Computed values

- Ti2W4CN5 [P3m1]: HSE06 hybrid DFT formation energy from the elements -0.60 eV atom⁻¹